formula; symmetry; case; method; remark; surface energy per unit area [J/m²]
CuZnAuSnS4; I-4; (101) surface; r²SCAN+rVV10; -; 0.48
Nd2Ni2In; P4/mbm; (211) surface, no spin; r²SCAN; -; 1.09
Y-Zr-Ni compound YZrNi2; P21/m; (100) surface plane, no spin; r²SCAN; -; 1.28
thallium mercury tin telluride Tl2HgSnTe4; I-42m; (310) surface plane; r²SCAN+rVV10; -; 0.38
orthorhombic YVO3; -; (121) surface plane; r²SCAN+U; -; 1.48
Sr2NiMoO6; I4/m; (001) surface; r²SCAN+U+rVV10; -; 1.45
CaGa4; I4/mmm; (112) surface; r²SCAN; -; 0.61
NiTeO4; P21/c; (10-1) surface; r²SCAN; -; 1.13
MgSc2S4; Fd-3m; (210) surface; r²SCAN+rVV10; -; 0.95
titanium vanadium iodide TiVI6; R3; (0001) surface plane; r²SCAN; -; 0.03
GeTe2; I4/mcm; (213) surface plane; r²SCAN+rVV10; -; 0.12
TaRh; P4/mmm; (100) surface; r²SCAN; -; 2.79
Ca7MnZr8(BO3)16; R-3; (01-12) surface plane; r²SCAN; -; 0.76
zirconium molybdenum oxide ZrMoO4; P2/c; (110) surface plane; r²SCAN; -; 1.20
SnGe2Si; I-42d; (111) surface plane; PBEsol; may be polar; 1.04
Li-Ag-Zn compound Li3AgZn; R3m; (0001) surface plane; r²SCAN; -; 0.62